First-principles data

With transition-state theory with Eckart tunneling on PBE0-D3(BJ)//ωB97X-D3(BJ), we obtain for the gas-phase abstraction Rh(acac)3 + CH3 → Rh(CH3C(O)CHC(CH2)O)(acac)2 + CH4 (acac: acetylacetonate) (remark: not checked against measurements) a log10 of the rate constant in cm³ molecule⁻¹ s⁻¹ (100 °C, high-pressure limit) of -15.7, a log10 of the rate constant in cm³ molecule⁻¹ s⁻¹ (200 °C, high-pressure limit) of -15.2, a log10 of the rate constant in cm³ molecule⁻¹ s⁻¹ (300 °C, high-pressure limit) of -14.8 and a log10 of the rate constant in cm³ molecule⁻¹ s⁻¹ (400 °C, high-pressure limit) of -14.5.
With HSE06 ΔSCF on r²SCAN+rVV10 geometries, we obtain for a surface O atom (bonded to H and 2 La; accepting an H bond from O; level with the adsorbate-free surface's top heavy atom) beside the adsorbed product of the step O-H* + O-AlEt2* → (O)2AlEt* + C2H6 (earlier: AlEt3 monomer binds at O-H and loses Et as C2H6) on hydroxylated hexagonal La2O3(0001), with 10.0 OH per nm² (coverage 0.83 per nm²) (remark: its lab check passed, but had no case like this; one of several forms of this termination; the surface is metastable, as it has a lower form; the product may have lower forms; a little less sure, as it converged slowly) a core-level O 1s binding energy (from the vacuum level of the adsorbate-free surface, calibrated to one measured line) of 534.20 eV.
With LAK on r²SCAN geometries, we obtain for a Zn atom (bonded to 5 O; to 4 O without the defect; 2.40 Å from the defect) at interstitial H (charge +1; as a hydroxyl; nearest metals Ga at 2.3 Å, Zn at 2.4 Å, Ga at 2.5 Å, Ga at 2.5 Å and Zn at 2.6 Å) in non-crystalline Ga-Zn oxide of metal composition Ga:Zn = 2:1 (remark: such values missed their lab check; a learned potential made the glass) a quadrupole coupling C_Q of ⁶⁷Zn of -29.3 MHz.
With GGA-PBEsol, we obtain for the band of the bend of SiH bonded to two Si and Sn (the lower in wavenumber of 2 such; one mode per cell) at the reacting site before the step H* + H* → H2(g) (at neighbouring atoms of two dimers in one row (Si-H and Sn-H)) on hydrogen-covered 2×1 silicon (001) surface (simulation cell of 2.4 nm²) (remark: not checked against measurements) an infrared intensity (per cell, field normal to the surface) of 0.1 km/mol.
With r²SCAN molecular dynamics, we obtain for one impact of a neutral 25 eV F atom on fluorinated monoclinic HfO2(-111) at a coverage of 18.3 F nm⁻² (incident along the surface normal, aim point 0.1 Å from the topmost Hf, trajectory 0.54 Å from F (1.8 Å above the top) and 0.10 Å from a top Hf, T = 0 K, depth measured down from the topmost host atom (negative above)) (remark: one trajectory, not a mean) a distance from the projectile to its nearest atom (at 25.7 fs) of 2.05 Å, a distance from the projectile to its nearest atom (at 33.2 fs) of 1.74 Å, a distance from the projectile to its nearest atom (at 56.8 fs) of 2.10 Å, a distance from the projectile to its nearest atom (at 114.6 fs) of 2.07 Å, a distance from the projectile to its nearest atom (at 142.3 fs) of 1.86 Å and a distance from the projectile to its nearest atom (at 225.9 fs) of 1.94 Å.
Calculations on an O atom (bonded to 3 In and 1 Zn; to 4 In and 1 Zn without the defect; 3.67 Å from the defect) at interstitial H (charge +1; as a hydroxyl; nearest metals Ga at 2.3 Å, In at 2.7 Å, In at 2.7 Å, In at 2.9 Å and In at 2.9 Å) in In-Ga-Zn oxide (amorphous, 3:1:2 metal atomic ratio) with LAK on r²SCAN geometries (remark: such values missed their lab check; a learned potential made the glass; includes a lasting rearrangement of the glass) yield a quadrupole coupling C_Q of ¹⁷O of 2.37 MHz.
Calculations on an In atom (bonded to 6 O; 3.45 Å from the defect) at an O vacancy (charge +2; the missing O was bonded to 1 In, 1 Ga and 2 Zn; nearest metals Ga at 2.3 Å, Zn at 2.3 Å, Zn at 2.5 Å, In at 2.6 Å and Zn at 3.1 Å) in In-Ga-Zn oxide (amorphous, 3:2:1 metal atomic ratio) with LAK on r²SCAN geometries (remark: such values missed their lab check, which had only other elements; a learned potential made the glass) yield a quadrupole coupling C_Q of ¹¹⁵In of 166 MHz.
Calculations on Hf0.25Zr0.75O2 (polar orthorhombic Pca2₁) doped with Ga on 6.25% of the cation sublattice and charge-balanced by vacancies on 1.56% of O sites (zero stress, one Zr23Hf7Ga2O63 SQS supercell, coherent switching, oxygen moving across the cation planes, Pbcm pathway) with r²SCAN (remark: not checked against measurements) yield a switching barrier of 143.7 meV per formula unit, an energy of the reversed state relative to the start, with the dopants left in place of 7.8 meV per formula unit and a spontaneous polarization (half the charge switched along c) of 73.2 μC/cm².
Calculations on one He atom in amorphous LaAlO3 network (at one cell's bottleneck, in a ring of 1 Al, 3 La and 4 O atoms, centred 1.21 Å from the nearest atom of the undisturbed glass, closest contact He to O 2.15 Å) with rev-vdW-DF2 on r²SCAN+rVV10 geometries (remark: not checked against measurements; a learned potential made the glass; bonds of the glass change; the top is approximate, as no saddle converged) yield a barrier to permeation (highest point of the easiest path through the glass, relative to the free gas) of 1.35 eV and a barrier to diffusion (highest point of the easiest path through the glass, relative to the lowest site) of 1.14 eV.
With r²SCAN, we obtain for N_i in wurtzite aluminum nitride in P6_3mc, no. 186 (total magnetic moment 2 μB for q = +1 and 1 μB for q = 0) (remark: such values missed their lab check) a relaxation energy (charge +1, from the geometry of charge 0) of 1.22 eV, a Huang Rhys factor (charge +1, from the geometry of charge 0) of 25, an effective phonon energy (charge +1, along the +1/0 configuration coordinate) of 44 meV, a relaxation energy (charge 0, from the geometry of charge +1) of 1.17 eV, a Huang Rhys factor (charge 0, from the geometry of charge +1) of 21 and an effective phonon energy (charge 0, along the +1/0 configuration coordinate) of 52 meV.
Calculations on the reaction Ni(tmeda)(CH3)Cl* + H* → Ni(tmeda)Cl* + CH4* on Al-terminated Ni2Al3(10-11) (tmeda: tetramethylethylenediamine) with harmonic transition-state theory on r²SCAN+rVV10//rev-vdW-DF2 (remark: the same calculation in rev-vdW-DF2 missed its lab check on barriers; the barrier may be far too high, as the path may not begin at the reactant's lowest pose; only an estimate, as no saddle converged; further bonds break past the saddle) yield a log10 of the backward rate constant in s⁻¹ (300 °C, per site at unit coverages) of -14.4.
With rev-vdW-DF2, we obtain for the reaction Hf(CH3)2Cp2* + H* → Hf(CH3)Cp2* + CH4* on Si-terminated HfSi(210) (axes b < c < a) (remark: the saddle is only one stage's, and another may be higher; DFT didn't follow the whole path) a Hf-C distance in the transition state (breaking bond) of 2.55 Å, a C-H distance in the transition state (forming bond) of 1.48 Å, a magnitude of the transition state's imaginary frequency (rigid slab) of 1194 cm-1, a net Bader charge on the adsorbate in the transition state of 0.04 e and a zero-point correction to the forward barrier of -0.04 eV.